DFT results

r2SCAN+rVV10 run on Sc2CdS4 thiospinel, neutral sulfur vacancy defect finished: total magnetic moment change ΔM upon vacancy formation = 0.00 μ_B
r2SCAN+rVV10 run on AgCs2Br3 [Pnma], neutral bromine vacancy defect finished: total magnetic moment change ΔM upon vacancy formation = 1 μ_B
DFT-r2SCAN run on V2TiO7 [Pa-3], neutral vanadium vacancy defect finished: total magnetic moment change ΔM upon vacancy formation = 1 μ_B
DFT-r2SCAN run on Si33C31 [P-43m], neutral silicon vacancy defect finished: total magnetic moment change ΔM upon vacancy formation = 1.62 μ_B
DFT-r2SCAN run on Ag3NaO4 [P2_1/c], neutral oxygen vacancy defect finished: total magnetic moment change ΔM upon vacancy formation = 0.00 μ_B
DFT-r2SCAN run on GaMo2B2 [Pmmn], neutral gallium vacancy defect finished: total magnetic moment change ΔM upon vacancy formation = 0.00 μ_B
DFT-r2SCAN run on zinc-blende aluminum phosphide, neutral aluminum vacancy defect finished: total magnetic moment change ΔM upon vacancy formation = 3 μ_B
r2SCAN+rVV10 run on Mg3HgTe4 [I-42m], neutral Te vacancy finished: total magnetic moment change ΔM upon vacancy formation = 0.00 μ_B
DFT-r2SCAN run on β-lutetium pyrosilicate, neutral silicon vacancy defect finished: total magnetic moment change ΔM upon vacancy formation = 0.00 μ_B
DFT-r2SCAN run on Ca2WTeO8 [P2/c], neutral O vacancy finished: total magnetic moment change ΔM upon vacancy formation = 0.00 μ_B
r2SCAN+rVV10 run on monoclinic ferric arsenate [P2_1/c], neutral oxygen vacancy defect finished: total magnetic moment change ΔM upon vacancy formation = 0.00 μ_B
DFT-HSE06 run on AgAlSi2O6 [C2/c], neutral O vacancy finished: total magnetic moment change ΔM upon vacancy formation = 0.00 μ_B